Calculated properties

Crystal  System  Method  Remark  Result
amorphous In-Ga oxide (In:Ga = 1:2)  O atom (bonded to 2 In and 1 Ga; 3.51 Å from the defect) at an O vacancy (charge 0; the missing O was bonded to 2 In and 2 Ga; nearest metals In at 1.8 Å, Ga at 2.1 Å, Ga at 2.1 Å, In at 2.6 Å and Ga at 3.3 Å)  r²SCAN  such values missed their lab check; a learned potential made the glass  nuclear quadrupole coupling constant C_Q of ¹⁷O 5.29 MHz; electric field gradient asymmetry parameter 0.22
non-crystalline In–Ga–Zn oxide with [In]:[Ga]:[Zn] = 2:3:1  O atom (bonded to 1 In, 1 Ga and 1 Zn; 3.51 Å from the defect) at interstitial H (charge +1; as a hydroxyl; nearest metals Ga at 2.4 Å, Ga at 2.6 Å, In at 2.7 Å, Ga at 2.8 Å and Ga at 3.0 Å)  LAK on r2SCAN geometries  such values missed their lab check; a learned potential made the glass  nuclear quadrupole coupling constant C_Q of ¹⁷O 5.26 MHz
amorphous In-Zn mixed oxide with a molar In-to-Zn ratio of 2:1  O atom (bonded to 3 In and 1 Zn; 2.97 Å from the defect) at an O vacancy holding one H (charge -1; as H on metal; the missing O was bonded to 3 In and 1 Zn; nearest metals In at 1.9 Å, In at 2.1 Å, In at 2.6 Å, Zn at 2.7 Å and In at 2.9 Å)  HSE06 on r2SCAN geometries  such values missed their lab check; a learned potential made the glass; it may ionize in a larger cell; metals trap two of the electrons, and in HSE06 such forms are almost never as stable as charge +1; the sign means little, as η is near 1  nuclear quadrupole coupling constant C_Q of ¹⁷O -3.27 MHz
amorphous Ga-Zn mixed oxide with a molar Ga-to-Zn ratio of 1:5  O atom (bonded to 1 Ga and 2 Zn; to 1 Ga and 3 Zn without the defect; 3.16 Å from the defect) at an O vacancy holding one H (charge -1; as H on metal; the missing O was bonded to 2 Ga and 1 Zn; nearest metals Ga at 1.6 Å, Zn at 2.0 Å, Ga at 2.9 Å, Zn at 3.0 Å and Zn at 3.3 Å)  LAK on r2SCAN geometries  such values missed their lab check; a learned potential made the glass; metals trap two of the electrons, and in HSE06 such forms are almost never as stable as charge +1  nuclear quadrupole coupling constant C_Q of ¹⁷O -2.88 MHz
non-crystalline In–Ga–Zn oxide with [In]:[Ga]:[Zn] = 1:2:1  O atom (bonded to 1 Ga and 2 Zn; 1.94 Å from the defect) at interstitial H (charge -1; as a hydroxyl; nearest metals Ga at 2.3 Å, Ga at 2.3 Å, Zn at 2.8 Å, Zn at 3.0 Å and In at 3.0 Å)  LAK on r2SCAN geometries  such values missed their lab check; a learned potential made the glass; metals trap two of the electrons, and in HSE06 such forms are almost never as stable as charge +1; includes a lasting rearrangement of the glass  nuclear quadrupole coupling constant C_Q of ¹⁷O 5.09 MHz
non-crystalline In–Ga–Zn oxide with [In]:[Ga]:[Zn] = 1:3:6  O atom (bonded to 1 In and 3 Zn at 1.94 to 2.36 Å), pristine, quenched model 8  HSE06 on r2SCAN geometries  such values missed their lab check; a learned potential made the glass  nuclear quadrupole coupling constant C_Q of ¹⁷O -2.84 MHz
amorphous Ga-Zn mixed oxide with a molar Ga-to-Zn ratio of 1:2  O atom (bonded to 1 Ga and 2 Zn; 3.77 Å from the defect) at an O vacancy holding one H (charge -1; as H on metal; the missing O was bonded to 1 Ga and 3 Zn; nearest metals Ga at 1.8 Å, Zn at 2.1 Å, Zn at 2.2 Å, Zn at 2.8 Å and Zn at 3.2 Å)  LAK on r2SCAN geometries  such values missed their lab check; a learned potential made the glass; metals trap two of the electrons, and in HSE06 such forms are almost never as stable as charge +1; the sign means little, as η is near 1  nuclear quadrupole coupling constant C_Q of ¹⁷O -4.25 MHz
amorphous In-Zn mixed oxide with a molar In-to-Zn ratio of 1:3  O atom (bonded to 1 In and 2 Zn; to 1 In and 3 Zn without the defect; 3.05 Å from the defect) at an O vacancy (charge 0; the missing O was bonded to 1 In and 3 Zn; nearest metals Zn at 1.5 Å, Zn at 1.5 Å, In at 2.1 Å, Zn at 2.5 Å and Zn at 3.0 Å)  r²SCAN  such values missed their lab check; a learned potential made the glass; it may ionize in a larger cell  nuclear quadrupole coupling constant C_Q of ¹⁷O 3.60 MHz; electric field gradient asymmetry parameter 0.24
amorphous In-Ga oxide (In:Ga = 3:1)  O atom (bonded to 3 In and 1 Ga; 2.58 Å from the defect) at an O vacancy with one H 2.3 Å away (charge -1; as H on metal; the missing O was bonded to 3 In; the metals nearest to the vacant site are In at 1.3 Å, In at 2.0 Å, In at 2.5 Å, In at 3.7 Å and In at 3.8 Å)  r²SCAN  such values missed their lab check; a learned potential made the glass; the structure isn't a minimum in HSE06; it may ionize in a larger cell; metals trap two of the electrons, and in HSE06 such forms are almost never as stable as charge +1  nuclear quadrupole coupling constant C_Q of ¹⁷O 2.63 MHz; electric field gradient asymmetry parameter 0.21
non-crystalline In–Ga–Zn oxide with [In]:[Ga]:[Zn] = 2:1:3  O atom (bonded to 3 In and 1 Zn; 2.65 Å from the defect) at an O vacancy (charge 0; the missing O was bonded to 2 In and 2 Zn; nearest metals Zn at 1.4 Å, In at 1.8 Å, Zn at 1.9 Å, In at 2.5 Å and In at 3.5 Å)  LAK on r2SCAN geometries  such values missed their lab check; a learned potential made the glass  nuclear quadrupole coupling constant C_Q of ¹⁷O 0.98 MHz
Ga2O3 in the amorphous phase  O atom (bonded to 3 Ga; 2.79 Å from the defect) at interstitial H (charge -1; as a hydroxyl; nearest metals Ga at 2.4 Å, Ga at 2.6 Å, Ga at 2.8 Å, Ga at 2.8 Å and Ga at 2.9 Å)  r²SCAN  such values missed their lab check; a learned potential made the glass; metals trap two of the electrons  nuclear quadrupole coupling constant C_Q of ¹⁷O 6.25 MHz; electric field gradient asymmetry parameter 0.49
non-crystalline In–Ga–Zn oxide with [In]:[Ga]:[Zn] = 3:2:1  O atom (bonded to 2 In and 1 Ga; 3.05 Å from the defect) at an O vacancy holding one H (charge +1; as H on metal; the missing O was bonded to 2 In and 1 Ga; nearest metals In at 1.9 Å, In at 2.1 Å, Ga at 2.7 Å, Ga at 3.1 Å and Ga at 3.4 Å)  HSE06 on r2SCAN geometries  such values missed their lab check; a learned potential made the glass  nuclear quadrupole coupling constant C_Q of ¹⁷O 4.80 MHz